DFT results

H2O_ads on rhodium (100) by rev-vdW-DF2 → d_min(O–Rh), adsorbate O to surface Rh 2.28 Å, intra-adsorbate O–H bond length 0.98 Å